Calculated properties

When Se transport along the Σ9 (221) symmetric [1-10]-tilt grain boundary in face-centered cubic Ag is calculated with RPBE (remark: the same calculation in r2SCAN missed its lab check), the relative energy of substitutional Se, referenced to the most stable Se state there is 0.00 eV, the energy of substitutional Se paired with an Ag-site vacancy, relative to the lowest-energy Se state there is 0.25 eV and the energy of the Se interstitial/interstitialcy relative to the lowest-energy Se configuration there is 0.48 eV.